Computed values

When Os migration by the interstitial mechanism in HfB2 (P6/mmm) is calculated with RPBE on r2SCAN geometries (remark: not checked against measurements), the migration barrier (within the (001) plane) is 3.49 eV, the upper bound on the migration barrier (in all three dimensions) is 4.10 eV, the energy of the true interstitial above the lowest form, where it takes a host atom's site is 2.97 eV and the migration barrier as a true interstitial, never resting on a host atom's site is 0.68 eV. When the gas-phase ligand exchange BBr3 + Al(CH3)2Cl → BBr2Cl + Al(CH3)2Br is calculated with CCSD(T)//ωB97X-D3(BJ) (remark: not checked against measurements; its basis overbinds saddles with such heavy atoms, so the barrier is probably too low), the transition-state enthalpy at 298 K (relative to the separated reactants, singlet path, step 1 of 2) is -19.0 kJ/mol. When an O atom (bonded to 1 In, 1 Ga and 1 Zn at 1.82 to 2.15 Å) in a-InGaZnO₄ (cooling rate 3 K/ps) (quenched, defect-free, sample ID 6) is calculated with r2SCAN with semicore states (remark: such values missed their lab check; a learned potential made the glass), the quadrupole coupling C_Q of ¹⁷O is 3.41 MHz. We ran DD-r2SCAN on Nb(Hf)–Lu(Hf) in monoclinic HfO₂ (most stable geometry for each charge state) (remark: not checked against measurements) and found that its lowest principal value of the elastic dipole (positive if it expands the crystal) (charge 0) is -0.6 eV, its middle principal value of the elastic dipole (positive if it expands the crystal) (charge 0) is 1.5 eV and its highest principal value of the elastic dipole (positive if it expands the crystal) (charge 0) is 3.9 eV. We ran r2SCAN on a Ga vacancy near the interface between Al₂O₃ and As-terminated In₀.₅Ga₀.₅As(001) (5.4 Å into the In0.5Ga0.5As from interface 1, the upper As-terminated (001) face of In0.5Ga0.5As against Al2O3, at a site bonded to 4 As, Fermi level at the VBM of In0.5Ga0.5As, against α-Ga) (remark: one site in one model; not checked against measurements) and found that its formation energy (charge -2) is 3.47 eV and its formation energy (charge -3) is 3.82 eV. When an O atom (bonded to 2 Ga and 1 Zn; 2.90 Å from the defect) at an O vacancy (charge +2; the missing O was bonded to 2 Ga and 1 Zn; nearest metals Ga at 2.1 Å, Zn at 2.1 Å, Ga at 2.5 Å, Zn at 2.8 Å and Ga at 3.1 Å) in amorphous Ga-Zn mixed oxide with a molar Ga-to-Zn ratio of 2:1 is calculated with r2SCAN (remark: not checked against measurements; a learned potential made the glass; includes a lasting rearrangement of the glass; without the cell's charged background, about 0.2 eV higher per unit of positive charge; with the core hole its sign may differ), the initial-state O 1s binding-energy shift (relative to its element's mean in the defect-free film) is -0.20 eV and the initial-state O 1s binding-energy shift (relative to the same atom without the defect) is 0.14 eV. When Be-doped polar orthorhombic HfO₂ (Pca2₁) with Be on 3.12% of cation sites and charge-compensating vacancies on 1.56% of O sites ((111) epitaxial film, biaxial strain of -2%, alloy modelled by one Hf₃₁BeO₆₃ SQS, spatially uniform switching via a tetragonal structure) is calculated with PBEsol (remark: the same calculation in r2SCAN+rVV10 missed its lab check; the tetragonal structure is distorted; real films switch at far lower fields), the intrinsic coercive field from the path's steepest slope (forward) is 13.7 MV/cm and the intrinsic coercive field from the path's steepest slope (backward) is 14.7 MV/cm. When the reaction Co(iPr-amd)2* → Co(iPr-amd)* + iPr-amd* on Si-terminated CoSi2(111) precovered with 6.1 Co per nm² (1.49 nm² cell, iPr-amd: N,N'-diisopropylacetamidinate) is calculated with rev-vdW-DF2 (remark: DFT didn't follow the whole path), the Co-N distance in the transition state (breaking bond) is 2.57 Å, the magnitude of the transition state's imaginary frequency (rigid slab) is 52 cm-1, the net Bader charge on the adsorbate in the transition state is -0.43 e and the zero-point correction to the forward barrier is -0.05 eV. We ran optB86b-vdW on r2SCAN geometries on vacancy-assisted Fe migration in Zr (P6₃/mmc) (substituting for Zr, as a complex with a vacant Zr site) (remark: the same calculation in r2SCAN missed its lab check on differences between solutes) and found that its activation energy of diffusion with equilibrium vacancies is 2.79 eV and its activation energy of diffusion at a fixed vacancy concentration is 0.63 eV. We ran HSE06 on r2SCAN+rVV10 geometries on wz-GaN:Zn,Hf with 16.7% Zn and 16.7% Hf as percentages of all cation sites (biaxially strained (-2%) (0001) film, single Ga₃₂Zn₈Hf₈N₄₈ SQS, coherent polarization reversal through the layered hexagonal phase) and found that its computed band gap (at the transition state) is 2.5 eV. When Zr(Al)–Ge(Al) in 2H-AlN (charge state -1, total spin 1/2, point group approx. Cs) is calculated with PBEsol on HSE06 geometries, the net spin on all the Al atoms is 0.17 electrons, the net spin on all the Ge atoms is 0.13 electrons, the net spin on all the N atoms is 0.27 electrons and the net spin on all the Zr atoms is 0.43 electrons. When transgranular (lattice) diffusion of Y in fcc Rh is calculated with RPBE (remark: the same calculation in r2SCAN missed its lab check), the energy of the substitutional Y above the most stable state of Y there is 0.00 eV and the energy of the pair of substitutional Y and a vacancy on Rh sites above the most stable state of Y there is 1.24 eV. We ran HSE06 on r2SCAN+rVV10 geometries on polar orthorhombic (Pca21) ZrO2 with Eu on 6.25% of the cation sites and compensating vacancies on 1.56% of the O sites (stress-free, one quasi-random Zr30Eu2O63 cell, lowest unconstrained path found for polarization reversal in 32 formula units) (remark: not checked against measurements) and found that its switching barrier is 14.3 meV per formula unit. We ran HSE06 on r2SCAN geometries on a Zn atom (bonded to 4 O; 3.10 Å from the defect) at an O vacancy (charge +2; the missing O was bonded to 1 In, 1 Ga and 2 Zn; nearest metals Zn at 1.9 Å, Zn at 2.2 Å, Ga at 2.4 Å, In at 2.6 Å and Zn at 3.1 Å) in a-In–Ga–Zn–O with cation ratio In:Ga:Zn = 5:1:6 (remark: such values missed their lab check; a learned potential made the glass) and found that its quadrupole coupling C_Q of ⁶⁷Zn is 15.7 MHz. We ran rev-vdW-DF2 on the reaction Al(C2H5)* → Al* + C2H5* on Al-terminated Al3Ti(110) precovered with 10.7 C per nm² (1.4 nm² cell) (remark: the layer has a lower arrangement that the search missed; the surface itself rearranges; may include a further rebuilding of the surface) and found that its Al-C distance in the transition state (breaking bond) is 2.23 Å, its magnitude of the transition state's imaginary frequency (rigid slab) is 105 cm-1 and its zero-point correction to the forward barrier is -0.04 eV. We ran HSE06 on r2SCAN+rVV10 cells on Ga₂O₃ in the amorphous state (remark: a learned potential made the glass) and found that its computed gap with tail states is 3.78 eV. We ran r2SCAN+rVV10 on DEZ on clean RuO₂(110) (undissociated, 0.85 molecules/nm²) (remark: this method missed its lab check; the slab's magnetism is unchecked; the slab's magnetism is probably much exaggerated; at best metastable, as a reacted form is lower in r2SCAN+rVV10) and found that its adsorption energy (negative if bound) is -1.71 eV. When a Xe atom (no bond to the surface) of reacted XeF2 (split into Xe (with no bond to the surface) and 2 × F (on Ge)) on dimerized Ge(100) (2×1) with a monolayer of H, one on each dimer atom (surface concentration Γ = 0.78 nm⁻²) is calculated with HSE06 ΔSCF on r2SCAN+rVV10 geometries (remark: its lab check passed, but had no case like this; other products may be lower), the core-level Xe 3d5/2 binding energy (from the vacuum level of the adsorbate-free surface, calibrated to one measured line) is 675.02 eV. When the transition state for S diffusion into Si-terminated IrSi(011) (b < a < c, 1.3 × 10¹⁴ cm⁻² S, connecting the most stable on-surface and ≤2.15 Å subsurface sites) is calculated with rev-vdW-DF2 (remark: a whole plane shifted sideways, so it may depend on the slab's size; the saddle leads to a state with a displaced host atom), the largest displacement of a host atom is 1.45 Å and the strain energy of the host lattice is 3.37 eV. We ran BEEF-vdW on rev-vdW-DF2 geometries on an ordered monolayer of the amine C6H7N (R-NH2 → RNH2*, R = phenyl) on bare monoclinic ZrO2(-111) (remark: this kind of calculation missed its lab check) and found that its packing density with the lowest energy per molecule (out of 2.25 and 4.51) is 2.25 molecules/nm². We ran PBEsol on Ag adatom on graphene, biaxial tensile strain ε = 3%, single-adatom limit (remark: the same calculation in r2SCAN+rVV10 missed its lab check on barriers) and found that its hopping diffusion barrier in the easiest direction is 0.014 eV. When diffusion of interstitial Ge in cubic CaF₂ (path: the lowest for long-range travel, charge +2) is calculated with r2SCAN (remark: depends on the cell's size; a rival form or path lies close; not checked against measurements), the migration barrier at a hydrostatic volume change of -1.5% is 2.265 eV, the migration barrier at a hydrostatic volume change of +1.5% is 1.981 eV, the migration barrier at -2% biaxial strain in the (001) plane in the most favourable orientation is 2.267 eV, the migration barrier at +2% biaxial strain in the (001) plane in the most favourable orientation is 1.752 eV, the migration barrier at -1% strain under uniaxial stress along [110] in the most favourable orientation is 2.066 eV and the migration barrier at +1% strain under uniaxial stress along [110] in the most favourable orientation is 2.009 eV. We ran HSE06 on r2SCAN geometries on an O atom (bonded to 1 In and 3 Ga; 2.86 Å from the defect) at an O vacancy holding two H (charge 0; as two H on metals; the missing O was bonded to 2 In and 1 Ga; nearest metals Ga at 1.9 Å, Ga at 2.7 Å, In at 2.9 Å, Ga at 3.2 Å and In at 3.3 Å) in amorphous In-Ga oxide (In:Ga = 1:2) (remark: such values missed their lab check; a learned potential made the glass) and found that its quadrupole coupling C_Q of ¹⁷O is -2.08 MHz. We ran r2SCAN on the Sb(Si) defect in nickel silicide NiSi (Pnma) (remark: not checked against measurements) and found that its solution energy (against bulk Sb and bulk Si) is 1.70 eV.